Within HSEsol, a neutral H interstitial in PtAgBi$_2$O$_6$ (R3) (30-atom cell) (remark: doubtful: the average over energy may be far from the value at the Fermi level itself, and can even change the other way) is found to have a D(E) averaged from about 0.4 eV below to about 0.4 eV above E$_F$ of 0.234 states/eV per atom.
Within r²SCAN, BaSrCa$_2$Zn$_4$Sn$_4$ (C2/m) (remark: doubtful: it relaxed to a cell whose proportions differ from the given one's by over 8%) is found to have a D(E) averaged from about 0.4 eV below to about 0.4 eV above E$_F$ of 0.219 states/eV per atom.
HfCoGe (P$\bar{6}$2c) was studied in GGA-PBEsol, where its D(E) averaged from about 0.4 eV below to about 0.4 eV above E$_F$ equals 0.450 states/eV per atom.
Within HSE, SrCu$_4$Sn$_2$ (I4/mcm) is found to have a D(E) averaged from about 0.4 eV below to about 0.4 eV above E$_F$ of 0.236 states/eV per atom.